{"formula": "CmCl3", "sg": "P6_3/m, No. 176", "case": "(0001) face, 4.1 Å thick film", "xc": "r²SCAN+SOC", "IP [eV]": 7.54}
{"formula": "InAl2PSb2", "sg": "P3m1, No. 156", "case": "(11-20) face, 8.5 Å thick film", "xc": "LDA", "IP [eV]": 5.09}
{"formula": "Fr2NaInF6", "sg": "Fm-3m, No. 225", "case": "(110) face, 6.4 Å thick film", "xc": "r2SCAN", "IP [eV]": 7.78}
{"formula": "CaZnSbH", "sg": "R-3m, No. 166", "case": "(11-20) face, 8.6 Å thick film", "xc": "HSE06", "IP [eV]": 4.71}
{"formula": "In2GaAlTe4", "sg": "I-42m, No. 121", "case": "(100) face, 8.3 Å thick film", "xc": "r2SCAN", "IP [eV]": 5.43}
{"formula": "Mg2Zn3STe4", "sg": "R3m, No. 160", "case": "(11-20) face, 8.6 Å thick film", "xc": "HSE06", "IP [eV]": 5.90}
{"formula": "SrMg5P4", "sg": "P-3m1, No. 164", "case": "(11-20) face, 4.2 Å thick film", "xc": "HSE06", "IP [eV]": 4.76}
{"formula": "Cs2HgSnTe4", "sg": "I-42m", "case": "(100) surface, 9.0 Å film", "xc": "PBEsol", "IP [eV]": 5.11}
{"formula": "BeZn3S2Se2", "sg": "R3m", "case": "(11-20) surface, 5.7 Å film", "xc": "r²SCAN+D3(BJ)-ATM", "IP [eV]": 6.20}
{"formula": "Pb4SnSe2Te3", "sg": "Imm2, No. 44", "case": "(010) face, 9.5 Å thick film", "xc": "LDA", "IP [eV]": 4.81}
{"formula": "GaAl4P4As", "sg": "Imm2, No. 44", "case": "(100) face, 7.8 Å thick film", "xc": "r²SCAN+D3(BJ)", "IP [eV]": 5.88}
{"formula": "Rb2Sb2Al2O7", "sg": "P-3m1, No. 164", "case": "(10-10) face, 14.8 Å thick film", "xc": "HSEsol", "IP [eV]": 4.64}
{"formula": "CrSbS3", "sg": "Pnma", "case": "(001) surface, 12.5 Å film", "xc": "HSE06", "IP [eV]": 5.84}
{"formula": "Pb2SnS3", "sg": "Imm2, No. 44", "case": "(010) face, 8.8 Å thick film", "xc": "TASK", "IP [eV]": 3.48}
{"formula": "LiAuC2", "sg": "P-6m2, No. 187", "case": "(11-20) face, 16.9 Å thick film", "xc": "r2SCAN", "IP [eV]": 6.04}
{"formula": "ScAsSe", "sg": "Pnma", "case": "(001) surface, 4.5 Å film", "xc": "HSE06", "IP [eV]": 5.83}
{"formula": "CsIBr2", "sg": "R-3m, No. 166", "case": "(10-10) face, 7.4 Å thick film", "xc": "r2SCAN", "IP [eV]": 6.17}
{"formula": "Si2CGe", "sg": "Fmm2", "case": "(110) surface, 13.0 Å film", "xc": "PBEsol", "IP [eV]": 4.72}
{"formula": "RuSbAs", "sg": "P21/c", "case": "(010) surface, 12.8 Å film", "xc": "HISS+SOC", "IP [eV]": 5.41}
{"formula": "PtSSe", "sg": "Cm", "case": "sheet, 1 layer", "xc": "optB88-vdW", "remark": "doubtful", "IP [eV]": 6.51}
{"formula": "BaI4", "sg": "P-1, No. 2", "case": "(100) face, 23.0 Å thick film", "xc": "PBEsol", "IP [eV]": 5.88}
{"formula": "β-CsBiS2", "sg": "P21/c", "case": "(001) surface, 10.8 Å film", "xc": "PBEsol", "IP [eV]": 4.36}
{"formula": "BaAgSn", "sg": "P2_13, No. 198", "case": "(001) face, 7.3 Å thick film", "xc": "PBEsol", "IP [eV]": 2.55}
{"formula": "CuHfNS", "sg": "R-3m, No. 166", "case": "(11-20) face, 3.6 Å thick film", "xc": "r²SCAN+D3(BJ)-ATM", "IP [eV]": 5.24}
{"formula": "La2SnO5", "sg": "Pbam, No. 55", "case": "(100) face, 9.8 Å thick film", "xc": "PBEsol+D3", "IP [eV]": 5.69}
{"formula": "Hg2Zn3Se4Te", "sg": "R3m, No. 160", "case": "(010) face, 8.4 Å thick film", "xc": "r2SCAN", "IP [eV]": 5.66}
{"formula": "ZnTe", "sg": "R-3m, No. 166", "case": "2D slab, layer count 2", "xc": "HSE06+D3", "IP [eV]": 5.59, "experiment": "ZnTe (F-43m): ionisation energy = 5.79 eV"}
{"formula": "Rb2CdSnTe4", "sg": "I-42m", "case": "(100) surface, 13.1 Å film", "xc": "HSE06", "IP [eV]": 5.80}
{"formula": "ordered InP0.2As0.8", "sg": "Imm2, No. 44", "case": "(100) face, 4.3 Å thick film", "xc": "r2SCAN", "IP [eV]": 5.38}
{"formula": "ordered PtS0.75Se1.25", "sg": "Pm, No. 6", "case": "2D slab, number of layers: 1", "xc": "HSE12s", "remark": "doubtful", "IP [eV]": 6.31}
{"formula": "BPSe4", "sg": "I-4, No. 82", "case": "(100) face, 5.6 Å thick film", "xc": "WC", "IP [eV]": 5.54}
{"formula": "KTlI2", "sg": "R-3m, No. 166", "case": "(11-20) face, 4.9 Å thick film", "xc": "HSEsol", "IP [eV]": 6.07}